DFT results

a shorted capacitor of polar (Pca21) Hf0.5Zr0.5O2 (111) between Pt(111) electrodes, 6 cation planes thick, ordered alloy, fcc Pt strained to fit the film, abrupt single-domain model, polarization counted from cubic fluorite, polarized from bottom to top, with one O vacancy just above cation plane 4 from the bottom (by its place in the cubic fluorite), on a site that is threefold in the bulk, one per 45 Å², neutral cell by r²SCAN+rVV10 (remark: not checked against measurements; an electrode reconstructed; the defect may be spread over several sites) -> nearest Zr-to-vacancy distance (relaxed) 2.10 Å, nearest O-to-vacancy distance (relaxed) 1.62 Å, nearest Hf-to-vacancy distance (relaxed) 2.32 Å
Hf0.5Zr0.5O2(001) thin-film capacitor (polar Pca2_1 phase) with ZrN(001) electrodes at zero bias (short circuit), 8 cation planes thick, ordered alloy, rock-salt ZrN strained to fit the film, abrupt single-domain model, polarization counted from cubic fluorite, polarized from bottom to top, with one O moved from the film's outermost layer into the electrode at the bottom interface, one per 53 Å², neutral cell by r²SCAN+rVV10 (remark: not checked against measurements; the defect may be spread over several sites) -> nearest Zr-to-vacancy distance (relaxed) 2.44 Å, nearest O-to-vacancy distance (relaxed) 1.85 Å, nearest Hf-to-vacancy distance (relaxed) 1.89 Å, distance of the migrated O to its nearest Zr in the relaxed structure 1.99 Å, distance of the migrated O to its nearest N in the relaxed structure 2.34 Å